First-principles data

Co(iPr-amd)2 adsorbed on Co/Si-terminated CoSi2(110), iPr-amd: N,N'-diisopropylacetamidinate by rev-vdW-DF2 (remark: this method missed its lab check on binding energies) → harmonic free energy of adsorption at 10 Pa and 200 °C -0.91 eV, harmonic free energy of adsorption at 10 Pa and 300 °C -0.52 eV, harmonic free energy of adsorption at 10 Pa and 400 °C -0.15 eV
BI3 adsorbed on the Mo(111) surface by r²SCAN+rVV10//rev-vdW-DF2 (remark: the same calculation in rev-vdW-DF2 missed its lab check on binding energies) → harmonic free energy of adsorption at 10 Pa and 200 °C -1.72 eV, harmonic free energy of adsorption at 10 Pa and 300 °C -1.49 eV, harmonic free energy of adsorption at 10 Pa and 400 °C -1.26 eV